Computed values

We ran DFT (PBEsol) on RuTiVW (F-43m, cubic) and found that its elastic modulus C44 is 75.55 GPa, its ν (Hill average) is 0.339, its longitudinal sound velocity v_l (polycrystalline) is 5.694 km s⁻¹, its isotropic aggregate V_S is 2.813 km s⁻¹ and its Debye characteristic temperature from elastic data is 388.2 K.

We ran PET-OMAD-S (machine-learned potential) on Cu3In3NbTa (P4mm, tetragonal) and found that its elastic modulus C44 is 49.45 GPa, its ν (Hill average) is 0.309, its longitudinal sound velocity v_l (polycrystalline) is 4.401 km s⁻¹, its isotropic aggregate V_S is 2.316 km s⁻¹ and its Debye characteristic temperature from elastic data is 301.1 K.

We ran DFT (PBEsol) on HfInLiPt (F-43m, cubic) and found that its elastic modulus C44 is 106.1 GPa, its ν (Hill average) is 0.278, its longitudinal sound velocity v_l (polycrystalline) is 4.379 km s⁻¹, its isotropic aggregate V_S is 2.428 km s⁻¹ and its Debye characteristic temperature from elastic data is 315.8 K.

When Al2C2MoTa3 (P3m1, trigonal) is calculated with PET-OMAD-S (machine-learned potential), the elastic modulus C44 is 140.9 GPa, the ν (Hill average) is 0.237, the longitudinal sound velocity v_l (polycrystalline) is 5.663 km s⁻¹, the isotropic aggregate V_S is 3.323 km s⁻¹ and the Debye characteristic temperature from elastic data is 456.4 K.